AuCuIn8 in C222, (010) surface, 18.3 Å film; AM05; work function: 3.69 eV
Ni6Fe (100) in C2/m, 4.1 Å thick film; DFT (LDA); work function: 4.90 eV
Ag2F in P-3m1, (11-20) surface, 4.3 Å film; PBE+D4; work function: 4.44 eV
ordered Sc0.8In0.2N (100) in C2/m, 9.2 Å thick film; r2SCAN+D3(BJ); work function: 3.48 eV
FeTe2 (iron ditelluride), film with its surfaces parallel to the (010) planes, around 9 angstroms thick, outermost tellurium swapped out for selenium; DFT-PBEsol; work function: 4.92 eV
ordered Hf0.5Ti0.5SSe in Pm, 2D sheet, 2-layer stack; PBE+D3(BJ); work function: 5.35 eV
MoGeSi (100) in I4mm, 8.2 Å thick film; DFT-PBE; work function: 4.71 eV
ordered PtGe0.5Si0.5 (100) in Pmn2_1, 5.4 Å thick film; PBEsol+SOC; work function: 4.75 eV
TiAl3-type Pd3V (100), 7.6 Å thick film; PBE+rVV10L; work function: 4.83 eV
ScRu, (110) film, about 9 Å thick, with Ti for the outermost Sc; PBE+SOC; work function: 4.37 eV
RuNiAl3 in I4mm, (110) surface, 6.5 Å film; DFT-PBE; work function: 4.60 eV
CoPd in R-3m, (11-20) surface, 8.0 Å film; DFT-PBEsol; work function: 4.65 eV
HfZrC2 in R-3m, (10-10) surface, 4.7 Å film; DFT-PBEsol; work function: 3.91 eV
MoTaSe4, neutral missing tantalum atom in a sheet, 36-atom simulation cell; DFT (r2SCAN); work function: 5.35 eV
CoFeO4, substitutional vanadium impurity at the iron site in a sheet, 1 of 6 replaced; DFT (LDA) (remark: doubtful); work function: 7.69 eV
ZnCoTe2 (10-10) in P-3m1, 7.3 Å thick film; DFT-PBEsol; work function: 4.64 eV
AgCu2Al3 in C2, (100) surface, 4.5 Å film; DFT-PBEsol; work function: 4.53 eV
GaS (gallium(II) sulfide), substitutional tin impurity at the gallium site in a sheet, 1 of 18 replaced; DFT-PBE; work function: 4.35 eV
C40 tantalum disilicide (0001) in P6_222, 11.0 Å thick film; DFT (LDA); work function: 4.31 eV; vs experiment: TaSi2 (P6222): work function = 4.71 eV (298 K)
FeSi-type ruthenium monosilicide (001) in P2_13, 9.5 Å thick film; DFT-PBE; work function: 4.59 eV
Pt3Au in Pm-3m, (111) surface, 9.3 Å film; DFT-PBE; work function: 5.60 eV
RuPt in P-6m2, (11-20) surface, 9.6 Å film; vdW-DF-cx; work function: 5.09 eV
Zn3Nb, film with its surfaces parallel to the (111) planes, around 9 angstroms thick, outermost zinc swapped out for cadmium; AM05; work function: 4.30 eV
MoGe2, (001) film, about 12 Å thick; PBEsol+SOC; work function: 4.47 eV
FePtNi in P3m1, (11-20) surface, 6.6 Å film; DFT (r2SCAN); work function: 4.57 eV
MoReS4 in Pm, sheet, 3 layers; optB86b-vdW; work function: 4.64 eV
AuAg3 in P63/mmc, (0001) surface, 4.8 Å film; WC; work function: 4.77 eV
ThSb (thorium monoantimonide), film with its surfaces parallel to the (001) planes, around 13 angstroms thick, outermost antimony swapped out for bismuth; rev-vdW-DF2; work function: 3.93 eV
PdIrSi2 (100) in Pmn2_1, 3.5 Å thick film; DFT (r2SCAN); work function: 4.73 eV
Cu (copper), film with its surfaces parallel to the (111) planes, around 8 angstroms thick, outermost copper swapped out for aluminum; DFT (LDA); work function: 4.16 eV
MnP-type PtGe in Pnma, (001) surface, 9.1 Å film; DFT (LDA); work function: 4.90 eV
ReNbSi4 (100) in C2/m, 15.9 Å thick film; DFT-PBEsol; work function: 5.01 eV